First-principles data

* an O vacancy near the interface of amorphous HfO2 on monolayer WS2, 6.1 Å into the amorphous HfO2 from interface 1, at a site bonded to 3 Hf: TASK (remark: one site in one model; shallow levels aren't counted; includes a wider rearrangement of the stack; a lower structure may be missing) lowest-energy charge state throughout the monolayer WS₂ gap 2 e